## clean TiN (100) facet, reaction C5H4N* + H2 → pyridine + H* at a full inhibitor layer of pyridine (bound by pyridine → C5H4N* + ½ H2; 4.5 per nm²), surface cell area 1.78 nm²
optB88-vdW//r²SCAN+rVV10 results
remark: r2SCAN+rVV10 missed its lab check on layers' densities and losses
activation energy from the adsorbed state: 0.68 eV
ETS − E(separated reactants): 0.54 eV
reaction energy before product desorption, relative to the separated reactants: -0.42 eV
energy of the separated products relative to the separated reactants: 0.88 eV
ΔE_des (gaseous product): 1.30 eV

## chlorine-functionalized SiO2(101) in the α-cristobalite phase with 4.9 Cl per nm², reaction Ru(tmm)(CO)3 → Ru(tmm)(CO)2* + CO (Ru(tmm)(CO)3 = tricarbonyl(trimethylenemethane)ruthenium), surface cell area 1.63 nm²
HSE06-D3(BJ)//r²SCAN+rVV10 results
remark: r2SCAN+rVV10 missed its lab check on barriers
activation energy from the adsorbed state: 1.82 eV
ETS − E(separated reactants): 1.32 eV

## otherwise clean GaN(10-10), with one In atom in the nearest like top site that isn't bonded to the site, reaction H* + H* → H2(g) (recombinative desorption) at two bonded surface atoms (Ga-H and N-H), 1.32 nm² supercell
rev-vdW-DF2//r²SCAN+rVV10 results
remark: r2SCAN+rVV10 missed its lab check on barriers
activation energy Ea: 2.39 eV
reverse reaction barrier relative to the adsorbed product state: 0.76 eV

## clean (001) surface of C54-TiSi2, reaction Mo(NMe2)4 → Mo(NMe2)3* + NMe2* (Mo(NMe2)4 = tetrakis(dimethylamido)molybdenum), surface cell area 1.57 nm²
RPBE//r²SCAN+rVV10 results
remark: r2SCAN+rVV10 missed its lab check on barriers; its electronic state is in doubt; other bonds change too; the slab has a lower form
activation energy from the adsorbed state: 0.38 eV
ETS − E(separated reactants): -0.54 eV

## bare Cu(111) slab, reaction Hf(NEtMe)4 → C12H31HfN4* + H* (by C-H scission; Hf(NEtMe)4 = tetrakis(ethylmethylamido)hafnium), surface cell area 1.48 nm²
RPBE//r²SCAN+rVV10 results
remark: r2SCAN+rVV10 missed its lab check on barriers
activation energy from the adsorbed state: 0.54 eV
ETS − E(separated reactants): 2.16 eV

## (2×1) oxygen-covered W(110) surface (½ ML in threefold sites), reaction SiMe3(NMe2) → C5H14NSi* + H* (by C-H scission, on the surface's metal atoms; SiMe3(NMe2) = (dimethylamino)trimethylsilane), surface cell area 1.13 nm²
RPBE//r²SCAN+rVV10 results
remark: r2SCAN+rVV10 missed its lab check on barriers; a lower path may exist
activation energy from the adsorbed state: 0.33 eV
ETS − E(separated reactants): 0.83 eV

## Ge(110) surface with H termination, reaction SnCl4(g) + H* → SnCl3* + HCl(g) (exchange with a surface group; the two bonds swap partners) at a surface Ge atom, 1.36 nm² supercell
r²SCAN+rVV10 results
remark: not checked against measurements
activation barrier relative to the adsorbed state: 1.49 eV
saddle-point energy relative to the separated reactants: 1.15 eV
reverse reaction barrier relative to the adsorbed product state: 1.71 eV
overall kinetic barrier for reaction and desorption (largest cumulative climb between any state and a later one): 1.49 eV

## bare Mo(110), reaction Mo(PhEt)2 → C16H19Mo* + H* (by C-H scission; Mo(PhEt)2 = bis(ethylbenzene)molybdenum) at a full inhibitor layer of 3-hexyne (bound by hexyne → C6H9* + ½ H2; 3.3 per nm²), 1.54 nm² cell
rev-vdW-DF2//r²SCAN+rVV10 results
remark: not checked against measurements
activation energy from the adsorbed state: 2.24 eV

## otherwise clean Si(001)-2×1, with one C atom just under the site, reaction SiH3* → SiH2* + H* (decomposition of an adsorbed fragment; the group's H moves to a surface Si atom that is three or more bonds from its site, and its Si atom bonds to a surface Si atom that is two bonds from its site) at the two atoms of one dimer (Si-SiH3 and Si-H), 2.36 nm² cell
RPBE//r²SCAN+rVV10 results
remark: r2SCAN+rVV10 missed its lab check on barriers; a state with two lone dangling bonds may have a lower, spin-polarized form; the path was followed in a higher electronic state
activation energy Ea: 1.11 eV
ΔE‡_rev: 1.95 eV

## amorphous Si3N4 with surface densities of 4.3 NH2 and 4.3 NH per nm², reaction N-H* + AlHMe2 → N-AlMe2* + H2 (AlHMe2 = hydridodimethylaluminium), surface cell area 1.16 nm²
HSE06-D3(BJ)//r²SCAN+rVV10 results
remark: r2SCAN+rVV10 missed its lab check on barriers; a higher saddle may lie on the way; its edge-sharing tetrahedra may be unusually reactive; one patch of a glass that a learned potential made; the slab has a lower form
activation energy from the adsorbed state: 0.81 eV
ETS − E(separated reactants): -1.18 eV

## Si(111) whose top-layer Si atoms each carry one F, etch step (*Si)3SiF + CF2(g) → (*Si)2SiF-CF2-*Si (CF2 inserting into the Si-Si back bond), 1.15 nm² supercell
HSE06-D3(BJ)//r²SCAN+rVV10 results
remark: r2SCAN+rVV10 missed its lab check on barriers
activation barrier relative to the adsorbed state: 0.27 eV
transition-state energy vs. reactants at infinite separation: 0.16 eV
activation barrier in the reverse direction: 1.11 eV
largest cumulative energy rise between any state and a later one on the reaction pathway: 0.27 eV

## bare noncrystalline Al2O3, reaction MoF6 → MoF5* + F*, surface cell area 1.11 nm²
HSE06-D3(BJ)//r²SCAN+rVV10 results
remark: r2SCAN+rVV10 missed its lab check on barriers; a higher saddle may lie on the way; one patch of a glass that a learned potential made; the adsorbed molecule has a nearly broken bond
activation energy from the adsorbed state: 0.13 eV

## otherwise H-passivated Si(001)-2×1 surface, reaction SiH4(g) → SiH3* + H* (dissociative adsorption; SiH3 goes to the Ge atom and H to the Si atom) at the two atoms of one dimer (bare Si and bare Ge), 2.36 nm² supercell
RPBE//r²SCAN+rVV10 results
remark: r2SCAN+rVV10 missed its lab check on barriers
activation barrier relative to the adsorbed state: 0.37 eV
saddle-point energy relative to the separated reactants: 0.42 eV
ΔE‡_rev: 1.90 eV
max(Ej − Ei) over all states i and later states j of the reaction path: 0.42 eV

## bare Ir(111), reaction SiH2Cl* → SiH2* + Cl* (further dissociation; following SiH2Cl2 → SiH2Cl* + Cl*; the grafted Si is bonded to two Ir of the surface), 1.02 nm² cell
RPBE//r²SCAN+rVV10 results
remark: not checked against measurements; a ligand had already left the adsorbed group, unlike in the equation; the starting fragment isn't quite the equation's
activation energy Ea: 0.25 eV
ΔE‡_rev: 0.11 eV

## a-InGaZnO4 with 6.9 OH/nm², reaction O-H* + MoO2Cl2 → O-MoO2Cl* + HCl (first ligand exchange), 1.16 nm² supercell
ωB97M-V//r²SCAN+rVV10 results
remark: r2SCAN+rVV10 missed its lab check on barriers; one patch of a glass that a learned potential made
activation barrier relative to the adsorbed state: 0.97 eV
saddle-point energy relative to the separated reactants: -0.95 eV
reverse reaction barrier relative to the adsorbed product state: 0.34 eV
overall kinetic barrier for reaction and desorption (largest cumulative climb between any state and a later one): 0.97 eV

## otherwise H-passivated Ge(001)-2×1 surface, reaction GeH4(g) → GeH3* + H* (dissociative adsorption; GeH3 goes to the Ge atom and H to the Sn atom) at the two atoms of one dimer (bare Ge and bare Sn), 2.56 nm² supercell
HSE06-D3(BJ)//r²SCAN+rVV10 with a ωB97M-V cluster correction results
remark: r2SCAN+rVV10 missed its lab check on barriers
activation barrier relative to the adsorbed state: 1.35 eV
saddle-point energy relative to the separated reactants: 0.90 eV
max(Ej − Ei) over all states i and later states j of the reaction path: 1.35 eV

## bare Ru(0001), reaction Hf(NMe2)4 → Hf(NMe2)3* + NMe2* (dissociative adsorption), 1.01 nm² cell
r²SCAN+rVV10 results
remark: this method missed its lab check on barriers; crowded by its periodic images
activation barrier relative to the adsorbed state: 0.69 eV
saddle-point energy relative to the separated reactants: -3.31 eV
ΔE‡_rev: 0.10 eV
max(Ej − Ei) over all states i and later states j of the reaction path: 0.69 eV